Task: estimate the r2SCAN meta-GGA result for Kᵢ in monoclinic Ga₂O₃.
Answer: distance from the K atom to its nearest neighbour, O (charge +1) 2.16 Å

Task: estimate the r2SCAN meta-GGA result for K on Si's site in alpha-quartz SiO2 (space group P3221) (remark: this charge state isn't settled).
Answer: distance from the K atom to its nearest neighbour, O (charge -2) 2.36 Å, displacement of the K atom from the lattice site (charge -2) 0.41 Å, distance from the K atom to its nearest neighbour, O (charge -3) 2.39 Å and displacement of the K atom from the lattice site (charge -3) 0.36 Å

Task: estimate the DD-RSH-CAM result for K_Cu in cuprite (Cu₂O).
Answer: distance from the K atom to its nearest neighbour, O (charge 0) 2.37 Å and displacement of the K atom from the lattice site (charge 0) 0.06 Å

Q: What does DD-RSH-CAM give for K on the Zn site in wurtzite ZnO (space group P6_3mc)?
A: The distance from the K atom to its nearest neighbour, O (charge +1) is 2.34 Å, the displacement of the K atom from the lattice site (charge +1) is 0.76 Å, the distance from the K atom to its nearest neighbour, O (charge 0) is 2.35 Å, the displacement of the K atom from the lattice site (charge 0) is 0.18 Å, the distance from the K atom to its nearest neighbour, O (charge -1) is 2.36 Å and the displacement of the K atom from the lattice site (charge -1) is 0.17 Å.

Q: What does HSE06 hybrid DFT give for Kᵢ in monoclinic ZrO₂?
A: The distance from the K atom to its nearest neighbour, O (charge +1) is 2.23 Å and the distance from the K atom to its nearest neighbour, O (charge 0) is 2.25 Å.

Q: What does HSE06 hybrid DFT give for Kᵢ in tetragonal ZrSiO₄ (space group I4₁/amd) (remark: this charge state isn't settled)?
A: The distance from the K atom to its nearest neighbour, O (charge +1) is 2.24 Å and the distance from the K atom to its nearest neighbour, O (charge -1) is 2.19 Å.

Q: What does DD-RSH-CAM give for potassium at the titanium position in rutile TiO2?
A: The distance from the K atom to its nearest neighbour, O (charge +1) is 2.28 Å, the displacement of the K atom from the lattice site (charge +1) is 1.13 Å, the distance from the K atom to its nearest neighbour, O (charge -1) is 2.31 Å, the displacement of the K atom from the lattice site (charge -1) is 0.59 Å, the distance from the K atom to its nearest neighbour, O (charge -3) is 2.28 Å and the displacement of the K atom from the lattice site (charge -3) is 0.10 Å.